DFT results

Q: What does DFT (r2SCAN) give for CsNO2 in C2, no. 5?
A: The lowest ω_opt(Γ) (< 0 if imaginary) is 60.18 cm⁻¹.

Q: What does SevenNet-l3i5 (machine-learned potential) give for MnPtNi4 in Cmmm?
A: The lowest ω_opt(Γ) (< 0 if imaginary) is 117.2 cm⁻¹.

Q: What does DFT (r2SCAN) give for Ti3Fe2Ga in P4/mmm, no. 123?
A: The lowest ω_opt(Γ) (< 0 if imaginary) is 100.9 cm⁻¹.

Q: What does DFT (PBEsol) give for MgZn2Sb2 in P-3m1?
A: The lowest ω_opt(Γ) (< 0 if imaginary) is 42.56 cm⁻¹.

Q: What does DFT (LDA) give for SO2 in P212121, no. 19 (under 8 GPa pressure)?
A: The lowest ω_opt(Γ) (< 0 if imaginary) is 107.7 cm⁻¹.

Task: estimate the Tersoff (force field) result for zinc-blende ZnO (uniaxial strain ε = +1.2% along [001]).
Answer: lowest ω_opt(Γ) (< 0 if imaginary) 634.5 cm⁻¹

Q: What does DFT (PBEsol) give for K2TlVSe4 in I-42m?
A: The lowest ω_opt(Γ) (< 0 if imaginary) is 42.66 cm⁻¹.

Q: What does DFT (PBEsol) give for Sc4Au3In in R-3m (+1% biaxial strain in the (10-10) plane)?
A: The lowest ω_opt(Γ) (< 0 if imaginary) is 19.29 cm⁻¹.

Task: estimate the hybrid DFT (HSE06) result for CaMgPH in R-3m, no. 166 ((11-20)-plane biaxial strain: +1%).
Answer: lowest ω_opt(Γ) (< 0 if imaginary) 119.5 cm⁻¹

Q: What does DFT (r2SCAN) give for tetragonal LaNbO4 ((001)-plane biaxial strain: -0.8%)?
A: The lowest ω_opt(Γ) (< 0 if imaginary) is 81.54 cm⁻¹, the relative permittivity εr (electronic contribution, averaged over directions) is 4.338, the isotropically averaged refractive index n(λ → ∞) is 2.083 and the birefringence (ne − no) is -0.044.
Experiment gives unstrained LaNbO4 (fergusonite, C2/c) a refractive index of 2.187 (single crystal, greatest principal value).

Task: estimate the DFT (r2SCAN) result for M'-YTaO4.
Answer: lowest ω_opt(Γ) (< 0 if imaginary) 119.6 cm⁻¹

Task: estimate the PET-OMat-S (machine-learned potential) result for PtNi5 in P-6m2 (-1.5% biaxial strain in the (0001) plane).
Answer: lowest ω_opt(Γ) (< 0 if imaginary) 46.99 cm⁻¹